HSE06 run on cotunnite-type calcium fluoride, Mg substituting for Ca (MgCa), 1 in 8 finished: calculated largest energy gap near the Fermi level = 9.380 eV, calculated HOMO-LUMO energy gap ΔEHL = 9.380 eV [experimental value: undoped CaF2 (Fm-3m): band gap 12.0 eV (approximate value)]
HSE06+D3(BJ) run on monoclinic Pt2V2S3Se5 [Cm, no. 8] finished: calculated largest energy gap near the Fermi level = 0.428 eV, calculated HOMO-LUMO energy gap ΔEHL = 0.428 eV, highest spin magnetic moment among all atomic sites = 1.230 μ_B
r2SCAN run on α-quartz GeO2 [P3121], Pt substituting for Ge, 1 in 9 (remark: doubtful) finished: calculated largest energy gap near the Fermi level = 1.457 eV [experimental value: undoped GeO2 (hexagonal, quartz type, P3121): band gap 6.6 eV]
HSE06 run on chalcopyrite cadmium silicon phosphide, B substituting for Si (BSi), 6.25% B finished: calculated largest energy gap near the Fermi level = 1.881 eV, calculated HOMO-LUMO energy gap ΔEHL = 0.000 eV [experimental value: undoped CdSiP2 (chalcopyrite, I-42d): band gap 2.2 eV (0 K)]
r2SCAN+rVV10 run on rhombohedral Zn2CdMgTe4 [R3m, no. 160], As substituting for Te (AsTe) (next to 1 Cd and 3 Zn), 1 in 16 finished: calculated largest energy gap near the Fermi level = 1.494 eV, calculated HOMO-LUMO energy gap ΔEHL = 0.000 eV
optB88-vdW run on TiBr2I [Amm2], neutral O interstitial, 32-atom cell finished: calculated largest energy gap near the Fermi level = 0.323 eV, calculated HOMO-LUMO energy gap ΔEHL = 0.234 eV
r2SCAN run on rhombohedral BiBa2I [R-3m, no. 166] finished: calculated largest energy gap near the Fermi level = 1.204 eV, calculated HOMO-LUMO energy gap ΔEHL = 1.204 eV
DD-RSH-CAM run on rhombohedral RhLiNa2Cl6 [R3, no. 146], neutral Rh-on-Na antisite (RhNa) (site 2 of 2), 30-atom cell finished: calculated largest energy gap near the Fermi level = 4.656 eV, calculated HOMO-LUMO energy gap ΔEHL = 4.656 eV, net μ_spin per cell = 2 μ_B, highest spin magnetic moment among all atomic sites = 0.849 μ_B
HSE06+D3(BJ) run on triclinic HgTi2Cl4 [P-1, no. 2] finished: calculated largest energy gap near the Fermi level = 0.617 eV, calculated HOMO-LUMO energy gap ΔEHL = 0.617 eV
r2SCAN+D3(BJ) run on triclinic BSeS [P-1, no. 2], neutral Se vacancy defect (VSe), 36-atom cell finished: calculated largest energy gap near the Fermi level = 2.074 eV, calculated HOMO-LUMO energy gap ΔEHL = 2.074 eV
PBEsol run on CdAlSbSe [R3m], Ga substituting for Al, 25% Ga finished: calculated largest energy gap near the Fermi level = 0.338 eV, calculated HOMO-LUMO energy gap ΔEHL = 0.338 eV
r2SCAN run on NbVO5 [Pnma], Ir substituting for Nb, 1 in 4 finished: calculated largest energy gap near the Fermi level = 0.717 eV, calculated HOMO-LUMO energy gap ΔEHL = 0.000 eV